Calculated properties

Within r2SCAN, substitutional Ge_(1−x)Zn_x (Fd-3m, x = 3.12%, [Zn] = 1.4×10²¹ cm⁻³) (periodic arrangement of neutral dopant atoms, undoped bulk r2SCAN cell dimensions, without spin-orbit coupling, E_CBM evaluated at L) (remark: not checked against measurements) is found to have a number of delocalised holes introduced per dopant of 2. heavily doped CdTe (F-43m) with 3.12% substitution of Cd by Na ([Na] = 4.5×10²⁰ cm⁻³) (without spin-orbit coupling, r2SCAN+rVV10 cell size and shape kept as before doping, periodically spaced neutral dopants) was studied in LAK on r²SCAN geometries (remark: not checked against measurements), where its number of delocalised holes introduced per dopant equals 1.